Crystal & Space group & Functional & Remark & E$_{VRH}$ [GPa] & Voigt-Reuss-Hill Poisson ratio ν$_{VRH}$ & v$_L$ (polycrystal) [km/s] & Aggregate shear-wave velocity V$_S$ [km/s] & Debye temperature from elastic constants [K] \\
\hline
sodium niobate & R3m & DFT (PBE) & doubtful: the cell is unstable against strain in DFT & 105.2 & 0.376 & 6.715 & 2.993 & 430.4 \\